| formula | theory | remark | reaction enthalpy for dissociation at 298 K [kJ mol⁻¹] | ΔG (298 K, 1 bar) [kJ mol⁻¹] | ΔG (500 K, 1 bar) [kJ mol⁻¹] | ΔG (700 K, 1 bar) [kJ mol⁻¹] |
|---|---|---|---|---|---|---|
| the gas-phase reaction [LaCl3]2 → 2 LaCl3 | ωB97M-V//PBE0-D3(BJ) | not checked against measurements | 194.9 | 140 | 100 | 60 |